DFT results

Crystal, Symmetry, System, Functional, Remark, Result
InGaPAs, Pm, "+2.4% (100) biaxial strain, out-of-plane dimension fixed", DFT-PBEsol, -, avg. NN distance r_NN 2.463 Å; shortest In–neighbor distance in the first coordination shell 2.565 Å; largest In–ligand distance in the first coordination shell 2.670 Å
CuAl2-type Zr2Ni, -, -, DFT-PBE, -, DOS near E_F (about ±0.2 eV) 1.055 states/eV per atom
ZrTiVN, P-6m2, "-3% biaxial strain in the (0001) plane, other dimensions held", vdW-DF2, -, DOS near E_F (about ±0.2 eV) 1.075 states/eV per atom; E_strain 33.15 meV per atom; direction-averaged in-plane stress σ_ip (positive for tension) -12.50 GPa
tantalum(V) oxide, Pmmn, +0.5% (001) biaxial strain, DFT-PBE, -, largest Ta–ligand distance in the first coordination shell 2.235 Å; ε_⊥ (normal to the (001) plane) -0.249 %
Ga4Sb3P, P-43m, -, DFT-r2SCAN, -, density 5.283 g/cm^3; avg. NN distance r_NN 2.512 Å; a-axis length 5.965 Å; Ga-site bond length averaged over the 4 nearest neighbours 2.585 Å
K4Sb3Br3, Cm, -, DFT-PBE, -, volume per atom 38.9 A^3/atom
LiMn2O3, C2/c, -, DFT-PBEsol, not the ground state, DOS near E_F (about ±0.4 eV) 0.356 states/eV per atom; spin polarization near E_F -20.09 %; largest single-site spin moment (m_max) 3.632 μ_B
magnesium metastannate, R32, -, rigid-ion Morse (force field), without LO-TO splitting, ω_max(Γ) 765 cm^-1